Calculated properties

Within DD-PBE0 on HSE06 geometries, a N-for-O substitution paired with a Ti-for-In substitution in c-indium oxide (charge +1, spin 1/2, on the In site with 6 O at a mean 2.19 Å, about C1 symmetry, nucleus: In with 5 O at 2.18 to 2.21 Å and 1 N at 2.28 Å, 2.28 Å from the atom with the most spin) (remark: this charge is never the stable one) is found to have a quadrupolar coupling constant C_Q of ¹¹⁵In of 168 MHz and a spin density integrated over the atom's Voronoi cell of -0.002 electrons. Within optB88-vdW//rev-vdW-DF2, RhCp(CO)2 adsorbed on Rh(211) precovered with 7.9 O per nm² (1.78 nm² surface supercell) (remark: the same calculation in rev-vdW-DF2 missed its lab check on clean surfaces; the layer rearranges into a higher form than its reference, and a lower one may exist; an adsorbate's ring lies on the surface, and has nearly left its metal; a bond is so stretched that an adsorbate may be little more than its pieces; it may split as it lands) is found to have a change in E_ads with respect to the pristine surface (positive = less strongly bound) of 2.63 eV. Substitutional N paired with substitutional S in diamond cubic silicon (No. 227) (S = 1/2 center, net charge 0, symmetry ~C3v) was studied in DD-PBE0 on HSE06 geometries (remark: the cell is far too small for this state; sensitive to the k-mesh), where its total spin-up minus spin-down population of the N atoms equals 0.02 electrons, its total spin-up minus spin-down population of the S atoms equals 0.03 electrons and its total spin-up minus spin-down population of the Si atoms equals 0.96 electrons. Within r²SCAN+rVV10//rev-vdW-DF2, SiH(CH3)3* → Si(CH3)3* + H* on Mo(110) precovered with 2.9 (CH3)3CN/nm² (1.75 nm² surface supercell) (remark: the same calculation in rev-vdW-DF2 missed its lab check on clean surfaces' barriers; the saddle is mainly another motion than the bond's breaking) is found to have a reaction barrier measured from the adsorbed reactant of 0.39 eV. A Mg-for-Al substitution paired with a missing N atom in 2H-aluminum nitride (charge -1, spin 1/2, about Cs symmetry, nucleus: Al with 3 N at 1.90 Å, with the most spin) was studied in DD-PBE0 on HSE06 geometries (remark: the isotropic part lacks core polarization), where its ²⁷Al isotropic hyperfine coupling constant equals 412 MHz and its ²⁷Al anisotropic hyperfine constant b (A∥ = a + 2b) equals 26.6 MHz. Brittle cleavage parallel to the (100) crystallographic plane of Pt3Ti (No. 221) (L1₂, split between a mixed Pt+Ti plane and a pure Pt plane 1.96 Å apart) was studied in RPBE on rescaled r²SCAN geometries (remark: not checked against measurements), where its relaxed work of separation W_sep in the 1×1 surface cell (both surfaces combined) equals 3.80 J m-2, its unrelaxed work of separation (both surfaces combined) equals 4.03 J m-2 and its critical stress σ_c for rigid cleavage, estimated at the r²SCAN peak-stress opening equals 29.8 GPa. GaEt3 adsorbed on θ-TaN(0001), with a full layer of NH in the places of the next N (coverage 1.12 per nm², intact) was studied in r²SCAN+rVV10 (remark: an idealized termination), where its minimum non-bonding separation of adsorbate Ga from surface H equals 2.82 angstrom. A P atom (bonded to 3 H, and to Hf of the surface) of intact adsorbed PH3 on aminated monoclinic HfO2(001), with 3.8 bridging NH2 and 3.8 bridging OH per nm² (coverage 0.95 per nm²) was studied in HSE06 ΔSCF on r²SCAN+rVV10 geometries (remark: its lab check passed, but had no case like this; the surface is metastable, as it has a lower form), where its binding energy E_b of the phosphorus 2p3/2 level with respect to the vacuum level of the surface without adsorbates (calibrated to one measured line) equals 136.17 eV.